{"compound": "IrNiAs6", "space_group": "C2/m", "method": "r²SCAN", "Ni 3d orbital occupancy per atom": 8.8, "occupied Ni 3d band center relative to the Fermi level [eV]": -3.09, "Ir 5d orbital occupancy per atom": 7.9, "occupied Ir 5d band center relative to the Fermi level [eV]": -3.89, "As 4s orbital occupancy per atom": 1.7, "occupied As 4s band center relative to the Fermi level [eV]": -11.74}
{"compound": "AlSrGe3", "space_group": "I4mm", "method": "r²SCAN", "Al 3p orbital occupancy per atom": 2.2, "occupied Al 3p band center relative to the Fermi level [eV]": -4.26, "Ge 4s orbital occupancy per atom": 1.5, "occupied Ge 4s band center relative to the Fermi level [eV]": -8.42, "Ge 4p orbital occupancy per atom": 2.9, "occupied Ge 4p band center relative to the Fermi level [eV]": -3.29}
{"compound": "Ga9ZnSc2", "space_group": "P4/mmm", "method": "r²SCAN", "Sc 3d orbital occupancy per atom": 2.1, "occupied Sc 3d band center relative to the Fermi level [eV]": -2.33, "Zn 3d orbital occupancy per atom": 10, "occupied Zn 3d band center relative to the Fermi level [eV]": -7.97, "Ga 4s orbital occupancy per atom": 1.2, "occupied Ga 4s band center relative to the Fermi level [eV]": -6.19}
{"compound": "Ni5Mn2As3", "space_group": "Cmc2_1", "method": "r²SCAN", "Mn 3d orbital occupancy per atom": 5.6, "occupied Mn 3d band center relative to the Fermi level [eV]": -3.24, "Ni 3d orbital occupancy per atom": 8.9, "occupied Ni 3d band center relative to the Fermi level [eV]": -2.19, "As 4s orbital occupancy per atom": 1.6, "occupied As 4s band center relative to the Fermi level [eV]": -12.77}
{"compound": "Fe3SrCl12", "space_group": "R3c", "method": "r2SCAN+U+rVV10", "Fe 3d orbital occupancy per atom": 5.8, "occupied Fe 3d band center relative to the Fermi level [eV]": -5.21, "Cl 3p orbital occupancy per atom": 5.5, "occupied Cl 3p band center relative to the Fermi level [eV]": -1.48}
{"compound": "CoV12Si3", "space_group": "Pmmm", "method": "r²SCAN", "V 3d orbital occupancy per atom": 4.0, "occupied V 3d band center relative to the Fermi level [eV]": -1.70, "Co 3d orbital occupancy per atom": 7.8, "occupied Co 3d band center relative to the Fermi level [eV]": -2.31, "Si 3p orbital occupancy per atom": 3.2, "occupied Si 3p band center relative to the Fermi level [eV]": -3.68}
{"compound": "MgNiMnO9P2", "space_group": "Pnma", "method": "r2SCAN+U", "O 2p orbital occupancy per atom": 5.1, "barycentre of the filled part of the O 2p band referenced to the valence band edge Ev [eV]": -3.76}
{"compound": "Cu2GaAl", "space_group": "Pmmn", "method": "r²SCAN", "Cu 3d orbital occupancy per atom": 9.7, "occupied Cu 3d band center relative to the Fermi level [eV]": -4.13, "Ga 4s orbital occupancy per atom": 1.1, "occupied Ga 4s band center relative to the Fermi level [eV]": -7.68, "Ga 4p orbital occupancy per atom": 2.7, "occupied Ga 4p band center relative to the Fermi level [eV]": -4.60}
{"compound": "ZnHf2B2", "space_group": "Cmmm", "method": "r²SCAN", "Hf 5d orbital occupancy per atom": 3.2, "occupied Hf 5d band center relative to the Fermi level [eV]": -2.67, "Zn 3d orbital occupancy per atom": 9.9, "occupied Zn 3d band center relative to the Fermi level [eV]": -7.39, "B 2p orbital occupancy per atom": 2.6, "occupied B 2p band center relative to the Fermi level [eV]": -3.99}
{"compound": "FeKCs2Cl6", "space_group": "Fm-3m", "method": "r2SCAN+U+rVV10", "Cl 3p orbital occupancy per atom": 5.7, "barycentre of the filled part of the Cl 3p band referenced to the valence band edge Ev [eV]": -1.15}
{"compound": "AlPt3Mg2", "space_group": "Cmmm", "method": "r²SCAN", "Pt 5d orbital occupancy per atom": 9.2, "occupied Pt 5d band center relative to the Fermi level [eV]": -3.91, "Al 3p orbital occupancy per atom": 2.5, "occupied Al 3p band center relative to the Fermi level [eV]": -4.82}
{"compound": "Rh6InGa5", "space_group": "Cmmm", "method": "r²SCAN", "Rh 4d orbital occupancy per atom": 8.4, "occupied Rh 4d band center relative to the Fermi level [eV]": -3.17, "In 5s orbital occupancy per atom": 0.9, "occupied In 5s band center relative to the Fermi level [eV]": -7.73, "In 5p orbital occupancy per atom": 2.0, "occupied In 5p band center relative to the Fermi level [eV]": -5.00}
{"compound": "C16H12O4Sn", "space_group": "P-42_1c", "method": "r2SCAN+rVV10", "C 2p orbital occupancy per atom": 2.8, "barycentre of the filled part of the C 2p band referenced to the valence band edge Ev [eV]": -4.20, "O 2p orbital occupancy per atom": 4.1, "barycentre of the filled part of the O 2p band referenced to the valence band edge Ev [eV]": -5.13}
{"compound": "CaLa6Mg2", "space_group": "C2/m", "method": "r²SCAN", "La 5d orbital occupancy per atom": 2.5, "occupied La 5d band center relative to the Fermi level [eV]": -0.93, "La 4f orbital occupancy per atom": 0.1, "occupied La 4f band center relative to the Fermi level [eV]": -0.61}
{"compound": "ScPbCsTe3", "space_group": "P2_1/m", "method": "r2SCAN+rVV10", "Cs 5p orbital occupancy per atom": 6.0, "barycentre of the filled part of the Cs 5p band referenced to the valence band edge Ev [eV]": -9.17, "Pb 6s orbital occupancy per atom": 1.8, "barycentre of the filled part of the Pb 6s band referenced to the valence band edge Ev [eV]": -8.31, "Pb 6p orbital occupancy per atom": 2.1, "Sc 3d orbital occupancy per atom": 1.6}
{"compound": "PbZr3O8", "space_group": "I-42m", "method": "r²SCAN", "O 2p orbital occupancy per atom": 4.9, "barycentre of the filled part of the O 2p band referenced to the valence band edge Ev [eV]": -2.00}